Simulation summary

## LaCrTeO6 (P-31c)
HSE results
theoretical band gap: 4.46 eV

## cobalt ruthenium aluminum silicide (CoRuAlSi) (F4̄3m), (110) slab
learned potential, on a structure that it relaxed and DFT didn't results
adsorption energy of H by a learned potential, on a structure that it relaxed and DFT didn't: -0.48 eV